- rutile-type silica, (001) facet, 4.0 Å thick: PW91 ionization energy 6.94 eV; vs measured: SiO2 (amorphous): ionisation energy = 9.4 eV
- rhombohedral AlInO3 [R3c], (11-20) facet, 10.4 Å thick: HSE06@PBE ionization energy 7.88 eV